{"compound": "In2O2(CO3)", "space_group": "P1", "method": "a calculation of effective masses (r²SCAN on HSE06's structure, without spin-orbit coupling)", "avg. mh* [m₀]": 4.02, "electron DOS mass [m₀]": 0.35, "electron effective mass in the lightest direction [m₀]": 0.33, "electron effective mass in the heaviest direction [m₀]": 0.38, "energy separation to the next conduction band at the CBM [eV]": 3.29, "hole DOS mass [m₀]": 4.66}
{"compound": "Li11Hf10O12N9", "space_group": "Immm", "method": "HSE06 hybrid DFT", "calculated lowest direct bandgap [eV]": 1.16, "crystal density [g/cm3]": 8.43, "formation energy ΔEcp relative to the most competing phases [meV/atom]": 38}